DFT results

| compound | case | method | remark | result |
|---|---|---|---|---|
| α-GaN | P replacing N complexed with Be replacing Ga, charge 0, spin 1/2, about Cs symmetry, nucleus: Be with 3 N at 1.73 to 1.74 Å and 1 P at 2.25 Å, part of the defect, 2.25 Å from the atom with the most spin | PBEsol on HSE06 geometries | - | isotropic ⁹Be HFCC a_iso 1.77 MHz; ⁹Be anisotropic hyperfine parameter b (A∥ = a + 2b) -1.12 MHz; e²qQ/h (⁹Be) 1.38 MHz; N↑ − N↓ in the atom's Voronoi cell 0.056 electrons |
| zinc blende AlN with Mg on 6.25% of the cation sites and W on 2.08% of the cation sites | stress-free, one quasi-random Al44Mg3WN48 cell | DFT (LDA) | not checked against measurements | E − Ewz 37.6 meV per formula unit |